{"formula": "Pb2ZnSTe2", "sg": "I4/mmm", "xc": "SevenNet-0 (machine-learned potential)", "lowest ω_opt(Γ) (< 0 if imaginary) [1/cm]": -144.6}
{"formula": "GaMnSr", "sg": "#129", "xc": "GGA-PBEsol", "lowest ω_opt(Γ) (< 0 if imaginary) [1/cm]": 76.43}
{"formula": "C₁₀H₂CuF₁₂O₄", "sg": "#2", "case": "at 2 GPa", "xc": "r²SCAN+D3(BJ)", "lowest ω_opt(Γ) (< 0 if imaginary) [1/cm]": 39.37}
{"formula": "BaPb2Ag3O6", "sg": "C2/m", "xc": "GGA-PBEsol", "lowest ω_opt(Γ) (< 0 if imaginary) [1/cm]": -82.31}
{"formula": "Al₅N₃PBi", "sg": "#160", "xc": "PET-OMAD-S (machine-learned potential)", "lowest ω_opt(Γ) (< 0 if imaginary) [1/cm]": -29.02}
{"formula": "Ag5Pt4Ni", "sg": "Pmmm", "xc": "EAM (force field)", "lowest ω_opt(Γ) (< 0 if imaginary) [1/cm]": 31.84}
{"formula": "Ru₇Ni", "sg": "#225", "xc": "GFN1-xTB (tight binding)", "lowest ω_opt(Γ) (< 0 if imaginary) [1/cm]": 51.70}
{"formula": "Co₃Pt", "sg": "#44", "xc": "DFT-LDA", "lowest ω_opt(Γ) (< 0 if imaginary) [1/cm]": 135.6}